ZrTi2O6 in Cm, no. 8
functional: r2SCAN
hole mass 23° off the ab-plane normal: 2.2 m₀
effective hole mass parallel to b: 5.5 m₀
effective mass of holes at 23° to the a-axis: 6.9 m₀